r²SCAN+rVV10//rev-vdW-DF2 gives MoO2Cl2(ads) on Al-precovered Mo(321) with an Al areal density of 5.4 × 10^14 cm⁻² (1.11 nm² cell) (remark: the same calculation in rev-vdW-DF2 missed its lab check on clean surfaces; it may split as it lands; an adsorbed state may be short-lived) a shift in adsorption energy vs. the clean surface (positive if weaker) of 1.17 eV. RPBE//rev-vdW-DF2 gives SiH3CH3 on the Si-terminated (10-12) surface of NbSi2 precovered with 16.3 F/nm² (1.53 nm² cell) (remark: the same calculation in rev-vdW-DF2 missed its lab check on clean surfaces; the surface itself rearranges; it may split as it lands; the layer has a lower arrangement that the search missed; may include a further rebuilding of the surface; it binds differently on the clean surface) a shift in adsorption energy vs. the clean surface (positive if weaker) of 0.29 eV. rev-vdW-DF2 predicts that ScCp2Cl adsorbed on Al/Sc-terminated Al3Sc(111) precovered with 10.3 Sc per nm² (2.03 nm² cell) (remark: this method missed its lab check on clean surfaces; the program warned about an electronic state; an adsorbed state may be short-lived; it may split as it lands; it binds differently on the clean surface) has a shift in adsorption energy vs. the clean surface (positive if weaker) of -1.91 eV. RPBE//rev-vdW-DF2 gives Ir(CH2CHCH2)(CO)3 adsorbed on Ir(111) precovered with 5.6 CO per nm² (1.61 nm² cell) (remark: the same calculation in rev-vdW-DF2 missed its lab check on clean surfaces; a bond is so stretched that an adsorbate may be little more than its pieces; a ligand is bound by another atom than usual; an adsorbed state may be short-lived; it may split as it lands) a shift in adsorption energy vs. the clean surface (positive if weaker) of 1.31 eV. RPBE//rev-vdW-DF2 predicts that atomic Cl adsorbed on Ni/Si-terminated NiSi(111) precovered with 1.3 iPr-amd per nm² (1.54 nm² cell, iPr-amd: N,N'-diisopropylacetamidinate) (remark: the same calculation in rev-vdW-DF2 missed its lab check on clean surfaces; the clean surface's cell may differ in width) has a shift in adsorption energy vs. the clean surface (positive if weaker) of 0.07 eV. RPBE//rev-vdW-DF2 predicts that SiH2CH3 adsorbed on Co/Si-terminated CoSi(100) precovered with 3.2 Me-amd per nm² (1.56 nm² cell, Me-amd: N,N'-dimethylacetamidinate) (remark: the same calculation in rev-vdW-DF2 missed its lab check on clean surfaces; the layer has a lower arrangement that the search missed; the clean surface's cell may differ in width) has a shift in adsorption energy vs. the clean surface (positive if weaker) of 1.48 eV. optB88-vdW//rev-vdW-DF2 predicts that CH3 adsorbed on Si-terminated tetragonal MoSi2(112) precovered with 2.4 (CH3)3CN per nm² (1.65 nm² cell) (remark: the same calculation in rev-vdW-DF2 missed its lab check on clean surfaces; the clean surface's cell may differ in width) has a shift in adsorption energy vs. the clean surface (positive if weaker) of 0.31 eV. optB88-vdW//rev-vdW-DF2 predicts that Ru(acac)2(CO)2 adsorbed on Ru(10-15) precovered with 5.9 O per nm² (1.69 nm² cell, acac: acetylacetonate) (remark: the same calculation in rev-vdW-DF2 missed its lab check on clean surfaces; the layer rearranges into a higher form than its reference, and a lower one may exist; an adsorbed state may be short-lived; the search may have missed a lower arrangement of the layer) has a shift in adsorption energy vs. the clean surface (positive if weaker) of 1.38 eV. rev-vdW-DF2 predicts that Al(C2H5)3 adsorbed on Al/Rh-terminated RhAl(110) precovered with 5.9 Cl per nm² (1.01 nm² cell) (remark: this method missed its lab check on clean surfaces; the layer rearranges into a higher form than its reference, and a lower one may exist; it may split as it lands; it binds differently on the clean surface) has a shift in adsorption energy vs. the clean surface (positive if weaker) of 0.67 eV. r²SCAN+rVV10//rev-vdW-DF2 predicts that TaCl5 on the Si-terminated (10-12) surface of TaSi2 precovered with 6.5 I/nm² (1.53 nm² cell) (remark: the same calculation in rev-vdW-DF2 missed its lab check on clean surfaces; the surface itself rearranges; an adsorbed state may be short-lived; the search may have missed a lower arrangement of the layer; the clean surface was searched harder than the layer; it binds differently on the clean surface) has a shift in adsorption energy vs. the clean surface (positive if weaker) of 1.27 eV. optB88-vdW//rev-vdW-DF2 gives Cu(Me-amd) adsorbed on Al-terminated θ-CuAl2(001) precovered with 2.7 CH3CH(CH2)CH3 per nm² (1.46 nm² cell, Me-amd: N,N'-dimethylacetamidinate) (remark: the same calculation in rev-vdW-DF2 missed its lab check on clean surfaces; the surface itself rearranges; an adsorbed state may be short-lived; the search may have missed a lower arrangement of the layer) a shift in adsorption energy vs. the clean surface (positive if weaker) of -0.12 eV. optB88-vdW//rev-vdW-DF2 predicts that AlCl3 adsorbed on Al-terminated Al3Ta(110) precovered with 5.7 I per nm² (1.4 nm² cell) (remark: the same calculation in rev-vdW-DF2 missed its lab check on clean surfaces; it binds differently on the clean surface) has a shift in adsorption energy vs. the clean surface (positive if weaker) of 1.06 eV. r²SCAN+rVV10//rev-vdW-DF2 gives Al(C2H5)3 adsorbed on Al-terminated RuAl(100) precovered with 1.9 chd per nm² (1.61 nm² cell, chd: 1,3-cyclohexadiene) (remark: the same calculation in rev-vdW-DF2 missed its lab check on clean surfaces; the clean surface's cell may differ in width) a shift in adsorption energy vs. the clean surface (positive if weaker) of -0.05 eV. r²SCAN+rVV10//rev-vdW-DF2 gives SiH4 on the Si-terminated (110) surface of Mo3Si precovered with 6.7 I/nm² (1.35 nm² cell) (remark: the same calculation in rev-vdW-DF2 missed its lab check on clean surfaces; an adsorbed state may be short-lived; it binds differently on the clean surface) a shift in adsorption energy vs. the clean surface (positive if weaker) of 1.32 eV. optB88-vdW//rev-vdW-DF2 gives adsorbed AlI3 on dmap-precovered (2.4 nm⁻²) Al/Ni-terminated NiAl(110) (1.64 nm² cell, dmap: 1-dimethylamino-2-propoxide) (remark: the same calculation in rev-vdW-DF2 missed its lab check on clean surfaces; it may split as it lands; the layer has a lower arrangement that the search missed; the clean surface's cell may differ in width) a shift in adsorption energy vs. the clean surface (positive if weaker) of 0.34 eV. optB88-vdW//rev-vdW-DF2 predicts that N_ad on acac/Rh(111) with an acac areal density of 1.9 nm⁻² (1.57 nm² cell, acac: acetylacetonate) (remark: the same calculation in rev-vdW-DF2 missed its lab check on clean surfaces; the clean surface's cell may differ in width) has a shift in adsorption energy vs. the clean surface (positive if weaker) of -0.02 eV. RPBE//rev-vdW-DF2 predicts that Ti(N(CH3)2)3Cp adsorbed on Si-terminated C54-TiSi2(111) precovered with 4.4 I per nm² (1.82 nm² cell) (remark: the same calculation in rev-vdW-DF2 missed its lab check on clean surfaces; it binds differently on the clean surface) has a shift in adsorption energy vs. the clean surface (positive if weaker) of 0.23 eV. optB88-vdW//rev-vdW-DF2 predicts that Co(iPr-amd)2 adsorbed on Si-terminated CoSi2(111) precovered with 0.7 iPr-amd per nm² (1.49 nm² cell, iPr-amd: N,N'-diisopropylacetamidinate) (remark: the same calculation in rev-vdW-DF2 missed its lab check on clean surfaces; it binds differently on the clean surface) has a shift in adsorption energy vs. the clean surface (positive if weaker) of 0.90 eV. optB88-vdW//rev-vdW-DF2 gives NiCp(NO) adsorbed on Ni-terminated δ-Ni2Si(100) (axes b < a < c) precovered with 15.3 Si per nm² (1.05 nm² cell) (remark: the same calculation in rev-vdW-DF2 missed its lab check on clean surfaces; an adsorbate's ring lies on the surface, and has nearly left its metal; it binds differently on the clean surface) a shift in adsorption energy vs. the clean surface (positive if weaker) of 0.13 eV.